Computed values

formula & system & functional & remark & result \\
\hline
InGaZnO$_{4}$ (amorphous) & O atom (bonded to 2 In and 1 Ga; 3.67 Å from the defect) at an O vacancy holding one H (charge -1; as H on metal; the missing O was bonded to 1 In, 1 Ga and 2 Zn; nearest metals Ga at 2.0 Å, In at 2.1 Å, Zn at 2.3 Å, Zn at 2.4 Å and In at 3.6 Å) & r2SCAN meta-GGA & such values missed their lab check; a learned potential made the glass; it may ionize in a larger cell; metals trap two of the electrons, and in HSE06 such forms are almost never as stable as charge +1 & C_Q(¹⁷O) 5.40 MHz; η (EFG) 0.62 \\
In$_{2}$O$_{3}$ (amorphous) & O atom (bonded to 3 In; to 4 In without the defect; 3.31 Å from the defect) at an O vacancy holding one H (charge +1; as H on metal; the missing O was bonded to 4 In; nearest metals In at 2.0 Å, In at 2.5 Å, In at 2.6 Å, In at 3.0 Å and In at 3.7 Å) & LAK on r2SCAN geometries & such values missed their lab check; a learned potential made the glass & C_Q(¹⁷O) 3.22 MHz \\